Computed values

r2SCAN run on wurtzite AlN with B on 8.33% of the cation sites, (0001) film at 0% biaxial strain, one quasi-random Al44B4N48 cell (remark: not checked against measurements) finished: static permittivity perpendicular to c (at fixed strain) = 8.18, static permittivity along c (at fixed strain) = 9.65
r2SCAN ΔSCF on r2SCAN+rVV10 geometries run on clean W(110), C atom (in C8H13Pt; bonded to H and 2 C) of reacted Pt(MeCp)Me3 (split into C8H13Pt (on W) and CH3 (on W)), coverage 0.88 per nm² (remark: its lab check passed, but had no case like this; other products may be lower) finished: core-level C 1s binding energy (from the Fermi level, calibrated to one measured line) = 283.61 eV
r2SCAN-D4//ωB97X-D3(BJ) run on gas-phase ion-pair formation e⁻ + Nb(NtBu)Cl → NbCl⁻ + NtBu⁺ (rearranged) + e⁻ (remark: not checked against measurements; a ground state's spin is unsure) finished: thermochemical threshold energy at 0 K = 10.04 eV
BEEF-vdW on rev-vdW-DF2 geometries run on bare Mo(110), ordered monolayer of the amine C12H27N (R-NH2 → RNH2*, R = dodecyl), 3.58 molecules per nm², 1 per cell (remark: not checked against measurements) finished: reaction energy per molecule (from the uncoated surface and the gas, negative if favourable) = -1.58 eV, work function of the uncoated surface = 4.79 eV
transition-state theory with Eckart tunneling on PBE0-D3(BJ)//ωB97X-D3(BJ) run on metathesis reaction Ga(C2H5)3 + SiH2Cl2 → Ga(C2H5)2Cl + SiH2ClCH2CH3 in the gas phase (remark: not checked against measurements) finished: log10 of the rate constant in cm³ molecule⁻¹ s⁻¹ (100 °C, high-pressure limit) = -26.4, log10 of the rate constant in cm³ molecule⁻¹ s⁻¹ (200 °C, high-pressure limit) = -24.1, log10 of the rate constant in cm³ molecule⁻¹ s⁻¹ (300 °C, high-pressure limit) = -22.6, log10 of the rate constant in cm³ molecule⁻¹ s⁻¹ (400 °C, high-pressure limit) = -21.5
PBEsol+SOC + Landauer transport run on bcc W(110) / 3 atomic planes of Ta-terminated rock-salt TaN(111) / fcc Cu(111) junction, listed from the bottom up, matched at 10:9:12 surface cells, strained by up to 4.1%, each crystal's close-packed rows turned from the last one's by 0° then 29° (remark: the same calculation in r2SCAN missed its lab check on sharp joins of pure metals; an idealized interface) finished: specific resistance = 2.78 fΩ m², mean electron reflection probability (incident from the lower W) = 66.7 %, mean electron reflection probability (incident from the upper Cu) = 76.8 %, Landauer conductance per area = 0.2577 ×10¹⁵ S/m²
r2SCAN+rVV10 run on O3 adsorbed on aminated monoclinic HfO2(001), with 3.8 bridging NH2 and 3.8 bridging OH per nm², coverage 0.95 per nm², intact (remark: the surface is metastable, as it has a lower form; at best metastable, as a reacted form is lower in r2SCAN+rVV10; a bond of the surface opens) finished: net Bader charge on the adsorbate = -0.89 e, vacuum level shift on adsorption = 0.54 eV
rev-vdW-DF2 run on the reaction SiI* → I* + Si* on Si-terminated PtSi(011) (axes b < a < c) (remark: this method missed its lab check) finished: activation barrier from the adsorbed reactant = 0.06 eV